compound & symmetry & system & theory & remark & result \\
\hline
In$_5$ZnHf$_2$Li$_4$ & I4/mmm & - & optB86b-vdW & - & average DOS within approximately ±0.4 eV of the Fermi level 0.384 states/eV per atom \\
Zr3SSeTe4 & P3m1 & - & rev-vdW-DF2 & - & average DOS within approximately ±0.2 eV of the Fermi level 0.251 states/eV per atom \\
La$_6$AsP$_3$Se$_2$ & C2 & - & DFT-PBEsol & - & ΔE$_f$ -1.78 eV atom⁻¹ \\
TaMg$_5$O$_6$ & C2/m & - & MACE-MPA-0 (machine-learned potential) & - & volume per atom 10.1 Å3/atom \\
ZrSc2Pt3Pd3In3 & Imm2 & +1% biaxial strain in the (100) plane & PET-MAD-S 1.6 (machine-learned potential) & without LO-TO splitting & highest Γ-point phonon frequency 212 1/cm \\
barium aluminum niobate (Ba$_2$AlNbO$_6$) & Fm$\bar{3}$m & - & rMS-RPBEl & - & volume per atom 12.9 Å3/atom \\
PdCuP & F$\bar{4}$3m & - & SCAN & - & ΔE$_f$ -0.23 eV atom⁻¹ \\
ordered Sc$_{0.2}$In$_{0.8}$N & I4/m & - & PET-MAD-S 1.6 (machine-learned potential) & - & elastic stiffness coefficient c$_{44}$ 131.4 GPa; Poisson's ratio ν$_H$ in the Hill approximation 0.251; longitudinal wave speed c$_L$ in a polycrystal 6.437 km s⁻¹; polycrystalline shear wave velocity 3.713 km s⁻¹; elastic-constant Debye temperature T$_D$ 531.4 K \\
MoTiSSe$_3$ & P3m1 & - & HSE06+D3(BJ) & - & elastic stiffness coefficient c$_{33}$ 73.50 GPa; elastic stiffness coefficient c$_{44}$ 17.79 GPa; Poisson's ratio ν$_H$ in the Hill approximation 0.241 \\
AlCr$_2$B & P6$_3$/mmc & +1.6% uniaxial strain along [11-20] & DFT (r2SCAN) & - & min. optical phonon freq. at Γ (imag. as negative) 119.4 1/cm \\
RhLiAg$_2$H$_6$ & Fm$\bar{3}$m & - & vdW-DF3-opt1 & - & compression modulus 77 GPa \\
Pt$_2$HfS$_2$Se$_4$ & Cm & - & rVV10 & - & volume per atom 22.5 Å3/atom \\